substitutional Mo on Si sites at the (113) twin boundary of C54-TiSi2, substituting for Si 0.6 Å from the boundary plane, one solute atom per 0.72 nm², with a the shortest axis and c the longest by DFT-r2SCAN (remark: not checked against measurements) => E_seg relative to a substitutional site in bulk TiSi2 (negative if bound) -1.25 eV
Ti→Al substitution at the coincident-site-lattice interface of C54 TiSi2(001) and body-centered cubic Ta(110), substituting on the most compressed Ti site, one solute atom per 1.18 nm², matched at 6:15 surface cells, rotated by 10.7°, Ta strained by 1.6% and 0.2%, with a the shortest axis and c the longest by DFT-r2SCAN (remark: not checked against measurements; an idealized interface, with no sites tried inside the Ta) => E_seg relative to a substitutional site in bulk TiSi2 (negative if bound) -0.55 eV